compound  symmetry  theory  remark  enthalpy of mixing ΔH_mix from the Imm2 end members Mg₂Cd₃S₂Te₃ and Mg₂Zn₃S₂Te₃ [meV per atom]
Mg2ZnCd2S2Te3  Cm  DFT-LDA  doubtful: it includes the strain energy of another functional's geometry  5.324